[r²SCAN+rVV10] CH2F2/fluorinated m-HfO2(-111) (18.3 F nm⁻²), molecular adsorption, coverage 0.76 nm⁻² (remark: the surface is metastable, as it has a lower form): d_min(F_ads-Hf_surf) = 2.41 Å, largest change in C–F bond distance upon adsorption = 0.067 Å, largest change in C–H bond distance upon adsorption = -0.004 Å